{"formula": "TlIn3Br4", "sg": "Pmmn", "xc": "HSE06 hybrid DFT", "computed least direct gap [eV]": 1.90}
{"formula": "MgAgLiI4", "sg": "I-4", "xc": "r²SCAN+rVV10", "computed Kane energy of the transition across the least direct gap [eV]": 4.88}
{"formula": "PbLi2S2", "sg": "P-3m1", "xc": "r²SCAN+rVV10", "density-of-states mass of the electrons [mₑ]": 1.38, "electron mass in the lightest direction [mₑ]": 0.41, "electron mass in the heaviest direction [mₑ]": 0.57, "electrons' distance to the next band at their edge [eV]": 1.91, "density-of-states mass of the holes [mₑ]": 0.60, "hole mass in the lightest direction [mₑ]": 0.41}
{"formula": "LiLuC2N4", "sg": "C2/m", "xc": "HSE06 hybrid DFT", "net moment [μB per atom]": 0.00}
{"formula": "In3Li2", "sg": "Cmmm", "xc": "r2SCAN meta-GGA", "energy of formation [eV per atom]": -0.27}
{"formula": "Y2Rh3Ga", "sg": "R-3m", "xc": "r²SCAN+rVV10", "energy of formation [eV per atom]": -0.90}
{"formula": "Y2TcRu2Al", "sg": "C2/m", "case": "wavelength: 450, thickness: 10", "xc": "GGA-PBEsol", "least plasma energy over polarisations [eV]": 3.92, "reflectance at 450 nm [%]": 59, "plasmonic quality −ε1/ε2 at 450 nm": 0.31, "lightness L*": 82, "redness a*": 1, "yellowness b*": 1}
{"formula": "Li3PO4", "sg": "Pnma", "xc": "r2SCAN meta-GGA", "net moment [μB per atom]": 0.00}